Calculated properties

| compound | symmetry | case | functional | result |
|---|---|---|---|---|
| CdZn3Se3Te | P3m1, No. 156 | uniaxial ε_[11-20] = +1.5%, ε_⊥ = 0 | Stillinger-Weber (force field) | energy relative to the unstrained cell 2.031 meV/atom; uniaxial stress, positive in tension 1.682 GPa |
| CsCdTlCl6 | P312, No. 149 | biaxially strained by -1.5% in the (0001) plane | rev-vdW-DF2 | energy relative to the unstrained cell 1.279 meV/atom; mean in-plane stress, positive in tension -0.362 GPa |
| NbAsS | Immm, No. 71 | uniaxial ε_[001] = +3%, ε_⊥ = 0 | SevenNet-0 (machine-learned potential) | energy relative to the unstrained cell 7.201 meV/atom; uniaxial stress, positive in tension 4.094 GPa |
| CdSiN2 | I-42d, No. 122 | biaxially strained by +1.2% in the (001) plane | PET-MAD-S 1.6+D3(BJ) (machine-learned potential) | energy relative to the unstrained cell 2.391 meV/atom; mean in-plane stress, positive in tension 2.664 GPa |
| HfMoSi2C4 | P3m1, No. 156 | (0001) in-plane biaxial strain of +2%, no out-of-plane cell relaxation | SevenNet-l3i5 (machine-learned potential) | energy relative to the unstrained cell 14.38 meV/atom; mean in-plane stress, positive in tension 8.792 GPa |
| MAX-phase V2GaC | - | (0001) in-plane biaxial strain of +3%, no out-of-plane cell relaxation | SevenNet-0 (machine-learned potential) | energy relative to the unstrained cell 21.66 meV/atom; mean in-plane stress, positive in tension 8.832 GPa |
| Ba5In | P4/mmm | +2.4% biaxial strain in the (100) plane, other dimensions held | MACE-MPA-0 (machine-learned potential) | energy relative to the unstrained cell 5.495 meV/atom; mean in-plane stress, positive in tension 0.629 GPa |
| ZnO | P3m1, No. 156 | biaxially strained by +1.2% in the (0001) plane | Tersoff (force field) | energy relative to the unstrained cell 2.331 meV/atom; mean in-plane stress, positive in tension 2.647 GPa |
| WSTe | R3m, No. 160 | biaxially strained by +2% in the (0001) plane | rVV10 | energy relative to the unstrained cell 10.28 meV/atom; mean in-plane stress, positive in tension 3.564 GPa |
| Li2O | Fm-3m | +4.5% shear strain between [001] and [110] | OFR2 | energy relative to the unstrained cell 3.172 meV/atom; shear stress 3.253 GPa |
| NaAgLiSb | P63mc | +0.5% biaxial strain in the (0001) plane | GGA-PBEsol | energy relative to the unstrained cell 0.304 meV/atom; mean in-plane stress, positive in tension 0.452 GPa |
| AgHg2GaS4 | I-42m, No. 121 | biaxially strained by -1% in the (001) plane | PET-OMat-S (machine-learned potential) | energy relative to the unstrained cell 0.777 meV/atom; mean in-plane stress, positive in tension -0.515 GPa |